SrHg2P2 (space group P-3m1, no. 164)
functional: HSE06 hybrid DFT
density of electronic states g(E) within roughly 0.2 eV on either side of the Fermi level: 0.018 states/eV per atom

IrRu4Ag (space group P3m1, no. 156)
functional: HISS
density of electronic states g(E) within roughly 0.2 eV on either side of the Fermi level: 0.587 states/eV per atom